Simulation summary

formula & space group & functional & remark & result & experiment \\
\hline
AlLaZn3 & I4mm, No. 107 & r²SCAN & metallic, and in good metals electrons carry most of the heat & electronic thermal conductivity κe at room temperature estimated using the Wiedemann-Franz law 40 W m⁻¹ K⁻¹; ratio of bulk modulus to shear modulus 1.65; longitudinal wave speed cL 4.74 km/s; transverse wave speed cT 2.74 km/s; average sound speed v_avg 3.05 km/s; ΘD 336 K; κ_min 0.78 W m⁻¹ K⁻¹ & - \\
CrB-type NbB & Cmcm & r²SCAN & metallic, and in good metals electrons carry most of the heat & electronic thermal conductivity κe at room temperature estimated using the Wiedemann-Franz law 76 W m⁻¹ K⁻¹; ratio of bulk modulus to shear modulus 1.30; longitudinal wave speed cL 8.56 km/s; transverse wave speed cT 5.28 km/s; average sound speed v_avg 5.82 km/s; ΘD 770 K; κ_min 2.1 W m⁻¹ K⁻¹ & Debye temperature 566 K (calorimetric, traces of Nb3B2, low-temperature specific heat) \\
Ag3Sr2 & Immm, No. 71 & r²SCAN & metallic, and in good metals electrons carry most of the heat & electronic thermal conductivity at room temperature from the Wiedemann–Franz law (PBEsol) 43 W m⁻¹ K⁻¹; ratio of bulk modulus to shear modulus 3.12; longitudinal wave speed cL 3.11 km/s; transverse wave speed cT 1.48 km/s; average sound speed v_avg 1.66 km/s; ΘD 164 K; κ_min 0.37 W m⁻¹ K⁻¹ & - \\
Bi3La4Te & I4/mmm, No. 139 & r2SCAN+rVV10 & metallic, and in good metals electrons carry most of the heat & Wiedemann–Franz estimate of the electron thermal conductivity in r2SCAN at room temperature 24 W m⁻¹ K⁻¹; ratio of bulk modulus to shear modulus 1.78; longitudinal wave speed cL 3.57 km/s; transverse wave speed cT 2.02 km/s; average sound speed v_avg 2.25 km/s; ΘD 203 K; κ_min 0.39 W m⁻¹ K⁻¹ & - \\